{"formula": "Hg1 Ni4 O14 Tl3", "sg": "R-3m, #166", "xc": "r²SCAN", "volume [Å³/atom]": 10.6}
{"formula": "H1 Ir1 O2", "sg": "Pmn2₁, #31", "xc": "r2SCAN+rVV10", "magnetic moment [μB/atom]": 0.00}
{"formula": "Hf2 Zn1", "sg": "I4/mmm, #139", "xc": "r²SCAN", "magnetic moment [μB/atom]": 0.00}
{"formula": "Rb2AgO(NO3)", "sg": "Pca21", "xc": "HSE06", "calculated band gap [eV]": 2.19}
{"formula": "Cu1 Ga3 O6", "sg": "R-3, #148", "xc": "r²SCAN", "largest atomic moment [μB]": 0.90, "magnetisation [T]": 0.00, "lead of parallel spins over the best other order [meV per magnetic atom]": -102}
{"formula": "Ag2 F11 Ta1 Xe1", "sg": "C2/c, #15", "xc": "HSE06+D3", "largest atomic moment [μB]": 0.56, "magnetisation [T]": 0.00}
{"formula": "Ba1 Cs12 I14(10-10) surface", "sg": "R-3, #148", "xc": "r²SCAN", "surface energy [J/m2]": 0.13}
{"formula": "Ni1 O3 Sb1", "sg": "R-3, #148", "case": "start: HSE06", "xc": "DFT (HSE06)", "band gap of the HSE06 run from which G0W0 starts [eV]": 1.31}
{"formula": "Al4 C3 Mo1", "sg": "R-3m, #166", "xc": "r²SCAN", "volume [Å³/atom]": 12.3}
{"formula": "Ga2 Mn3 Ni6 Ru1 Sc6", "sg": "C2/m, #12", "xc": "r²SCAN", "shear modulus [GPa]": 62, "Young's modulus [GPa]": 158}
{"formula": "Pb1 W3", "sg": "Pmmn, #59", "xc": "r²SCAN", "density [g/cm³]": 16.02, "energy above competing phases [meV/atom]": 50, "cohesive energy [eV/atom]": 6.63, "states at Fermi level [per eV per atom]": 0.42}
{"formula": "N3 Nb2", "sg": "Immm, #71", "xc": "r²SCAN", "volume [Å³/atom]": 12.1}